Q: What does GGA-PBE give for monoclinic FeVOF5 (P21)?
A: The calculated density is 3.18 g/cm³, the formation energy ΔEcp relative to the most competing phases is 1 meV atom⁻¹, the energy of cohesion is 4.86 eV per atom and the DOS(EF) is 0.23 per eV per atom.

Q: What does r2SCAN+rVV10 give for trigonal LuGaBr (P-3m1)?
A: The calculated density is 7.35 g/cm³, the formation energy ΔEcp relative to the most competing phases is 13 meV atom⁻¹, the energy of cohesion is 4.32 eV per atom and the DOS(EF) is 0.12 per eV per atom.

Task: estimate the r²SCAN result for TeO2 (P21/c).
Answer: calculated density 5.50 g/cm³, formation energy ΔEcp relative to the most competing phases -60 meV atom⁻¹ and energy of cohesion 3.70 eV per atom
Experiment gives TeO2 (P41212) a cohesive energy of 3.57 eV per atom (heats of formation). Experiment gives TeO2 (tetragonal, P41212) a density of 5.99 g/cm³ (298 K, X-ray density).

Task: estimate the r²SCAN result for hexagonal La3TaAs5 (P63/mcm).
Answer: calculated density 7.65 g/cm³, formation energy ΔEcp relative to the most competing phases 65 meV atom⁻¹, energy of cohesion 5.13 eV per atom and DOS(EF) 0.17 per eV per atom

Q: What does r2SCAN+U give for LiMn2ScO6 (R3)?
A: The calculated density is 4.30 g/cm³ and the formation energy ΔEcp relative to the most competing phases is 16 meV atom⁻¹.

Task: estimate the r2SCAN+U result for monoclinic Al2VO4(PO4) (C2).
Answer: calculated density 2.19 g/cm³ and formation energy ΔEcp relative to the most competing phases 24 meV atom⁻¹

Task: estimate the r²SCAN result for Li3AlCrN4 (P-42m).
Answer: calculated density 3.00 g/cm³ and energy of cohesion 4.08 eV per atom

Task: estimate the r²SCAN result for Cs3Hg13 (Fm-3m).
Answer: calculated density 7.84 g/cm³, formation energy ΔEcp relative to the most competing phases 98 meV atom⁻¹, energy of cohesion 0.64 eV per atom and DOS(EF) 0.58 per eV per atom

Q: What does r²SCAN give for monoclinic ErS2 (P21/c)?
A: The calculated density is 6.54 g/cm³ and the formation energy ΔEcp relative to the most competing phases is 36 meV atom⁻¹.

Q: What does r²SCAN give for Rb9Rh2O9 (C2/m)?
A: The calculated density is 4.40 g/cm³, the formation energy ΔEcp relative to the most competing phases is 44 meV atom⁻¹ and the energy of cohesion is 3.37 eV per atom.

Task: estimate the r2SCAN+rVV10 result for double perovskite Cs2InSbCl6.
Answer: calculated density 3.51 g/cm³, formation energy ΔEcp relative to the most competing phases 147 meV atom⁻¹ and energy of cohesion 3.10 eV per atom

Q: What does r²SCAN give for monoclinic strontium pentafluoroaluminate (SrAlF5) (P21/m)?
A: The calculated density is 4.02 g/cm³ and the energy of cohesion is 5.41 eV per atom.

Task: estimate the r2SCAN+rVV10 result for triclinic ZrSeCl (P-1).
Answer: calculated density 4.57 g/cm³, formation energy ΔEcp relative to the most competing phases 83 meV atom⁻¹, energy of cohesion 5.08 eV per atom and DOS(EF) 0.54 per eV per atom

Task: estimate the r²SCAN result for orthorhombic SrCrO2 (Amm2).
Answer: calculated density 5.02 g/cm³ and energy of cohesion 5.24 eV per atom

Q: What does GGA-PBE give for tetragonal CaY2Se4 (I-42d)?
A: The calculated density is 5.24 g/cm³ and the energy of cohesion is 4.86 eV per atom.
Experimentally, CaY2Se4 (Yb3Se4 type) has a density of 4.47 g/cm³ (X-ray).

Task: estimate the r²SCAN result for ScMoC2 (P63/mmc).
Answer: calculated density 5.93 g/cm³, formation energy ΔEcp relative to the most competing phases 147 meV atom⁻¹, energy of cohesion 6.53 eV per atom and DOS(EF) 0.36 per eV per atom